Simulation summary

Calculations on the Co⁺ + I⁻ ion-pair channel in gas-phase electron–CoI collisions with CCSD(T)//ωB97X-D3(BJ) (remark: not checked against measurements) yield an Eth (thermochemical, 0 K) of 7.30 eV.